1T-titanium diselenide was studied in LAK, where its energy of formation equals -1.19 eV/atom.